{"compound": "β-Si3N4(0001) terminated with 6.0 NH2 and 6.0 NH groups per nm²", "system": "reaction N-BCl2* + N2H4 → N-BCl(NHNH2)* + HCl (co-reactant's ligand exchange; following N-H* + BCl3 → N-BCl2* + HCl; the grafted B is bonded to one NH of the surface), A = 1.50 nm² per surface cell", "method": "r²SCAN+rVV10", "ZPE(TS) − ZPE(adsorbed state) [eV]": -0.04, "zero-point energy correction to the transition-state energy relative to the separated reactants [eV]": 0.09, "ΔZPE_ads before reaction [eV]": 0.13, "ZPE contribution to the overall reaction energy, with reactants and products both at infinite separation [eV]": -0.06}
{"compound": "am-InGaZnO4", "system": "Zn atom (bonded to 4 O; to 5 O without the defect; 2.38 Å from the defect) at an O vacancy holding one H (charge -1; as H on metal; the missing O was bonded to 3 In and 1 Zn; nearest metals Zn at 1.5 Å, Zn at 1.7 Å, Zn at 1.8 Å, Zn at 2.4 Å and Zn at 3.2 Å)", "method": "LAK on r²SCAN geometries", "remark": "such values missed their lab check; a learned potential made the glass; metals trap two of the electrons, and in HSE06 such forms are almost never as stable as charge +1; includes a lasting rearrangement of the glass", "QCC C_Q for Zn-67 [MHz]": 27.3}